First-principles data

crystal  space group  functional  density of states within about 0.4 eV of the Fermi level [states/eV per atom]
PdY2Se  R-3m  vdW-DF-cx  0.661